Within MACE-MPA-0 (machine-learned potential), tetragonal TiVPd8 in P4/m is found to have an isotropic aggregate V_S of 2.338 km s⁻¹ and a θ_D from the mean sound velocity of 316.5 K. Within PBEsol, monoclinic Ba2O2Te in C2/m is found to have an isotropic aggregate V_S of 2.027 km s⁻¹ and a θ_D from the mean sound velocity of 229.8 K.